Calculated properties

Within HISS, an O-vacancy defect near the Hf0.5Zr0.5O2(100) (orthorhombic)/Al2O3 (amorphous) interface (z = 1.9 Å into a-Al2O3 (z = 0 at interface 2), bonding neighbors: 3 Al) (remark: one site in one model; not converged with the cell's size; a lower structure may be missing; the same calculation in HSE06 missed its lab check) is found to have a U_eff (q = +1) of -1.62 eV. The N primary knock-on atom (PKA) in BN (hexagonal BN structure, atom with 3 B neighbours, 192 atoms at 0 K, lattice from r2SCAN+rVV10, recoil direction [0.16 -1 0.84 0.47] (60° from a bond), passing 1.0 Å from the N atom 4.2 Å along the path, one run with a 24.8 eV recoil) was studied in r²SCAN molecular dynamics, where its recoil atom kinetic energy after 27.23 fs equals 1.99 eV, its recoil atom kinetic energy after 39.53 fs equals 1.95 eV, its recoil atom kinetic energy after 60.14 fs equals 0.90 eV, its recoil atom kinetic energy after 86.36 fs equals 0.28 eV and its recoil atom kinetic energy after 132.57 fs equals 0.11 eV. Within r²SCAN, a Ga atom (neighbours O at 1.85, 1.88, 1.89, 1.97 and 2.04 Å; nearest metal Zn at 2.85 Å; 3.62 Å from the defect) at an O vacancy (charge +1; the missing O was bonded to 2 Ga and 1 Zn; nearest metals Ga at 1.6 Å, Zn at 1.8 Å, Ga at 3.1 Å, Zn at 3.3 Å and Ga at 3.5 Å) in amorphous gallium zinc oxide with an atomic Ga:Zn ratio of 2:1 (remark: not checked against measurements; a learned potential made the glass; this method's Ga and In couplings were 30 to 70% too small in two measured radicals; the isotropic part lacks core polarization; this form is never the stable one in HSE06) is found to have an isotropic component of the ⁶⁹Ga hyperfine coupling tensor of 40.4 MHz, a ⁶⁹Ga hyperfine tensor eigenvalue closest to zero of 38.4 MHz, a principal ⁶⁹Ga hyperfine coupling constant of intermediate magnitude of 39.8 MHz and a gallium-69 principal hyperfine parameter A of largest magnitude of 43.0 MHz. Within rev-vdW-DF2, the band of the umbrella of CH3 bonded to N (mixed with the antisymmetric deformation of CH3 bonded to Si; 2 modes per cell) at the reacting site after the step SiMe3(NMe2) → SiMe3* + NMe2* on bare GaAs(110) surface (cell area 1.4 nm²) (remark: not checked against measurements; the product may have lower forms) is found to have a surface-normal component of the infrared intensity per cell of 1.8 km/mol. Within PBE0-D3(BJ)//ωB97X-D3(BJ), the gas-phase conversion of WCl5 to WBrCl4 via protonolysis by HBr with release of HCl (remark: the same calculation in ωB97M-V missed its lab check on activation energies; strong spin-orbit coupling is left out) is found to have an enthalpy barrier at 298 K with respect to the free reactants on the doublet potential energy surface of -3.5 kJ mol⁻¹. A substitutional In impurity at the C site (In_{C}) in zinc-blende SiC (charge state +1, 2 unpaired electrons, free-carrier scattering neglected) was studied in r²SCAN + T-matrix and Boltzmann transport (remark: this method missed its lab check on dopants that give free carriers; the defect's scattering is probably a little low; leaves out scattering by the defect's spin or reorientation; may not be converged in the phonon mesh; rough, as it's largely extrapolated to long waves; rough, as its electronic state depends on the k-points), where its lattice thermal conductivity at 300 K for a defect concentration of 1 × 10²¹ cm⁻³ equals 41.8 W/mK. A substitutional Ga impurity at the Mo site (Ga_{Mo}) in 2H-MoTe2 was studied in r²SCAN+rVV10 (remark: the spin is unsure), where its no. of unpaired e⁻ (charge -2) equals 1 and its Ga site-projected magnetic moment inside the PAW augmentation sphere, defect charge -2 equals 0.00 μB. An O atom (bonded to 3 Ga at 1.83 to 1.92 Å) in amorphous Ga2O3 (a-Ga2O3) (defect-free, melt-quenched sample 8) was studied in LAK on r²SCAN geometries (remark: such values missed their lab check; a learned potential made the glass), where its ¹⁷O QCC (C_Q) equals 4.42 MHz. 4H-SiC (P63mc) with Be on 1.56% of the C sites (7.6×10²⁰ cm⁻³) (periodic array of neutral dopants, site beside 4 Si (quasi-cubic), at the undoped r2SCAN lattice, site symmetry 3m, no spin-orbit coupling) was studied in HSE06 on r²SCAN geometries (remark: not checked against measurements; another form is close in energy, and other methods may prefer it; the valence band edge is ill-defined), where its calculated ⟨EIB⟩ − EV of the lowest minority-spin gap impurity band equals 0.82 eV, its calculated lowest minority-spin in-gap impurity band, lower edge relative to the valence band maximum equals 0.79 eV, its calculated E_top − E_VBM of the lowest minority-spin in-gap impurity band equals 0.96 eV, its lowest in-gap impurity-band occupancy (minority spin) equals 100 %, its Be-projected weight of the lowest spin-minority gap impurity band equals 28 % and its projected weight on the beryllium dopant's neighbours of the lowest minority-spin impurity band in the band gap equals 29 %. A gain peak (mostly the O-H stretch of weakly hydrogen-bonded OH bonded to Si) in the infrared difference spectrum (after less before, reacting groups only, field normal to the surface, 20 cm-1 line width) of the step O-H* + HfCl4 → O-HfCl3* + HCl on α-cristobalite SiO2(101) surface with 4.9 single silanol groups per nm² (cell area 1.6 nm²) was studied in r²SCAN+rVV10 (remark: not checked against measurements; the product may have lower forms), where its height-matched single-line IR intensity gained per simulation cell equals 70 km/mol. Ir(MeCp)(chd) adsorbed on Ir(211) precovered with 7.7 NH per nm² (1.82 nm² cell, chd: 1,3-cyclohexadiene) was studied in rev-vdW-DF2 (remark: this method missed its lab check on clean surfaces; an adsorbate's ring lies on the surface, and has nearly left its metal; an adsorbed state may be short-lived; it binds differently on the clean surface), where its ΔΔE_ads vs. clean surface (positive = weaker binding) equals 3.11 eV. Within r²SCAN-D4/SMD//B3LYP-D4, the aqueous cleavage of the Si-Ge bond of SiH2(GeH3)-GeH3 (a cluster model of SiGe) by HF2⁻ (4 further explicit waters, etchant at 1 mol/L, associative path) (remark: this method missed its lab check) is found to have a G(reactant complex) − G(separated reactants) at 25 °C of 28.8 kJ mol⁻¹, a first transition-state Gibbs energy referenced to infinitely separated reactants (silicon–fluorine bond formation and 2 hydrogen transfers, 25 °C) of 63.2 kJ mol⁻¹, a free energy of intermediate 1 (adduct) at 25 °C with respect to the separated reactants of 47.7 kJ mol⁻¹, a Gibbs free energy of the second intermediate (bond cleaved, new group on the central atom) relative to the separated reactants at 25 °C of 78.5 kJ mol⁻¹, a free energy of TS3 with respect to the isolated reactants at 25 °C for Si–F bond formation with 2 hydrogen transfers of 82.7 kJ mol⁻¹ and a G(Int3) − G(separated reactants) at 25 °C (Int3: bond cleaved, new group on the centre) of 64.5 kJ mol⁻¹. Within r²SCAN, the Cu interstitial (Cu_{i}) in cubic diamond (C) (q = -2, 1 unpaired spin) is found to have a d(Cu–C) to the closest C atom of 1.71 angstrom, a k_stretch(Cu–C) for the nearest C of 26.1 eV/Å², a separation of copper from its 2nd nearest neighbouring carbon atom of 1.78 angstrom, a bond-stretching force constant between copper and its 2nd closest carbon atom of 21.7 eV/Å², a separation between copper and its 3rd closest neighbouring carbon atom of 1.80 angstrom and a spring constant for stretching between copper and the 3rd closest carbon atom of 20.2 eV/Å². A substitutional Ir impurity at the Ti site (Ir_{Ti}) in rutile TiO2 (charge +1, spin 1, about D2h symmetry, nucleus: O with 1 Ir at 1.91 Å and 2 Ti at 2.04 to 2.05 Å, 1.91 Å from the atom with the most spin, mean of 2 alike) was studied in HSE06, where its Np↑ − Np↓ in the atom's PAW sphere equals 0.135 electrons. Within r²SCAN, Ge migration by the vacancy mechanism in rutile SnO2 (P42/mnm) (path: the lowest for long-range travel, on Sn's site, paired with a vacancy of Sn, charge -4) (remark: depends on the cell's size; a rival form or path lies close; not checked against measurements) is found to have a diffusion barrier at -1.5% volume change under isotropic (hydrostatic) strain of 2.901 eV, a diffusion barrier at +1.5% volume change under isotropic (hydrostatic) strain of 2.484 eV, a migration energy at -2% biaxial strain in the (001) plane of 3.139 eV, a migration energy at +2% biaxial strain in the (001) plane of 2.221 eV, a diffusion barrier for the most favourable orientation under uniaxial [100] loading, strain -1% of 2.724 eV and a diffusion barrier for the most favourable orientation under uniaxial [100] loading, strain +1% of 2.635 eV. Al substituting for Ni at the coincidence interface of Si-terminated NiSi2(111) with N-terminated TiN(111) (area per solute 0.88 nm², supercell with 7:12 surface cells, rotation angle 10.9°, in-plane strains in TiN of -2.8% and -2.8%) was studied in r²SCAN (remark: not checked against measurements; an idealized interface, with no sites tried inside the TiN; may not be fully relaxed; the conductor would break within itself first; the fracture surfaces are metastable), where its bulk-to-free-surface segregation energy of a substitutional solute, bulk NiSi2 to NiSi2 fracture surface (negative ⇒ segregation favoured) equals -3.31 eV. Within HSE06, a substitutional Hf impurity at the Al site (Hf_{Al}) in cubic ordered Ga0.75Al0.25P (P-43m) (chemically ordered alloy) (remark: spin-orbit coupling matters here, and is left out; less sure for a partly filled d or f shell; a charge may not be stable; this method missed its lab check) is found to have a charge-state transition level (-/0) referenced to the VBM of 2.22 eV and a charge-state transition level (-/0) under the CBM of 0.07 eV. The F–Al complex (F_{i}–Al_{Ga}) in monoclinic InGaZnO4 (P2/m) (cation-ordered structure, total magnetic moment 3 μB for q = +2 and 2 μB for q = +1) was studied in HSE06 (remark: the same atoms are lower as another defect; such energies were too low in their lab check), where its vertical emission energy for radiative electron capture at charge state +2 equals 1.72 eV and its vertical hole photoionization energy of the defect in charge state +2 equals 1.30 eV. Within HSE06, the Ta–Sr complex (Ta_{Hf}–Sr_{Hf}) in baddeleyite-type HfO2 (ground-state configuration in each charge state) (remark: the supercell may bias an open shell's anisotropy; not checked against measurements) is found to have a strain derivative of the formation energy in charge state 0 under tensile biaxial strain in the (001) plane of -163 meV/% and a formation energy change per unit tensile strain under [100] uniaxial stress, defect charge 0 of -30 meV/%. a single C atom inserted into amorphous Ta4N (averaged over supercells, no ZPE correction) was studied in r²SCAN (remark: not checked against measurements; a cell of the glass isn't fully settled; a most stable site has a host atom moved to another place, and a lower one may have been missed; the glass itself settled at a site, which makes this unsure; a learned potential made the glass), where its E_sol per atom at the most stable site, diamond reference equals -1.69 eV. Within HSE06, the N interstitial (N_{i}) in cubic ordered Ga0.25Al0.75P (P-43m) (chemically ordered alloy) (remark: a lower state may be missing; this method missed its lab check) is found to have a lowest thermodynamically stable charge state of -1 e. a vacuum-separated Hf0.5Zr0.5O2 (-111) slab containing 6 cation layers and constructed from the monoclinic structure (space group P21/c) (Hf and Zr in alternate planes, bare, doped with 1 N for O and 1 F for O per 44 Å² cell, dopants in the second cation layer) was studied in r²SCAN+rVV10 (remark: not checked against measurements; the k-mesh can miss a band edge), where its ionization energy of the surface near the dopants equals 6.91 eV, its IE (face away from the dopants) equals 6.83 eV, its EEA at the dopant-side face equals 2.95 eV, its electron affinity of the far surface equals 2.87 eV and its calculated bandgap energy (counting any surface states) equals 4.0 eV. Within transition-state theory on rev-vdW-DF2//r²SCAN+rVV10, the etch step *RuO2 + *F → RuO2F(g) (the Ru is an adatom, and takes F from the terrace) on Ru(10-10) with a terrace F density of 9.8 per nm² (0.92 nm² surface cell) (remark: not checked against measurements; its electronic state is in doubt; r2SCAN+rVV10's magnetism here may be an artefact; the products lie above the transition state) is found to have a log10 of the first-order rate constant k (s⁻¹) for crossing the barrier at 25 °C of 11.6, a log10 of the first-order rate constant k (s⁻¹) for crossing the barrier at 250 °C of 12.1 and a log10 of the first-order rate constant k (s⁻¹) for crossing the barrier at 600 °C of 12.3. An O atom (bonded to 4 Zn; 2.54 Å from the defect) at interstitial H (charge +1; as a hydroxyl; nearest metals Zn at 2.4 Å, Zn at 2.4 Å, Zn at 2.5 Å, Zn at 2.5 Å and Zn at 2.7 Å) in amorphous gallium zinc oxide with an atomic Ga:Zn ratio of 1:5 was studied in LAK on r²SCAN geometries (remark: such values missed their lab check; a learned potential made the glass), where its ¹⁷O QCC (C_Q) equals -2.05 MHz.